compound; case; theory; remark; (2+/+) defect level above the top of the valence band [eV]; (2+/+) defect level below the bottom of the conduction band [eV]
monoclinic hafnium oxide; Ba_Hf–F_O complex, O site with Hf coordination number 3 and average bond distance 2.08 Å, supercell moment 1 μB for charge +2, 0 μB for charge +1; HISS; "the host itself traps this carrier about as well; this method missed its lab check"; 1.01; 5.57